First-principles data

| Formula | Symmetry | Theory | Result | experimental value |
|---|---|---|---|---|
| Ruddlesden–Popper K₂NiF₄ | - | r2SCAN+rVV10 | ρ_calc 3.45 g/cm³; energy above the lowest-energy combination of other phases -5 meV atom⁻¹; cohesive energy (E_coh) 4.24 eV per atom | - |
| Al₂CO | Pmc2₁ | r2SCAN+rVV10 | ρ_calc 3.08 g/cm³; energy above the lowest-energy combination of other phases 80 meV atom⁻¹; cohesive energy (E_coh) 5.97 eV per atom | Al2CO (wurtzite type, P63mc): density = 3.09 g/cm³ (X-ray density, x-ray diffraction) |
| Ca2SnS4 | Cmmm | DFT-r2SCAN | ρ_calc 3.07 g/cm³; energy above the lowest-energy combination of other phases 19 meV atom⁻¹ | Ca2SnS4 (orthorhombic, Pnma): density = 2.9256 g/cm³ (calculated from X-ray cell) |
| CsIr₂AsP | I4mm | DFT-PBE | ρ_calc 8.70 g/cm³; energy above the lowest-energy combination of other phases -8 meV atom⁻¹; cohesive energy (E_coh) 4.93 eV per atom; total density of states (TDOS) at EF 0.26 per eV per atom | - |
| Li₂MgPb intermetallic | Fm3̄m | DFT-r2SCAN | ρ_calc 5.26 g/cm³; energy above the lowest-energy combination of other phases 34 meV atom⁻¹; cohesive energy (E_coh) 2.23 eV per atom; total density of states (TDOS) at EF 0.22 per eV per atom | - |
| calcite-type GaBO3 | R-3c | DFT-r2SCAN | ρ_calc 4.98 g/cm³; energy above the lowest-energy combination of other phases -28 meV atom⁻¹; cohesive energy (E_coh) 5.85 eV per atom | - |
| Lu₃Zr₇Pt₆ intermetallic | Amm2 | DFT-r2SCAN | ρ_calc 11.87 g/cm³; energy above the lowest-energy combination of other phases 45 meV atom⁻¹; cohesive energy (E_coh) 6.40 eV per atom; total density of states (TDOS) at EF 1.05 per eV per atom | - |
| lithium gallium tantalum oxide LiGa₂TaO₆ | R3 | DFT-r2SCAN | ρ_calc 6.95 g/cm³; energy above the lowest-energy combination of other phases 66 meV atom⁻¹; cohesive energy (E_coh) 5.68 eV per atom | - |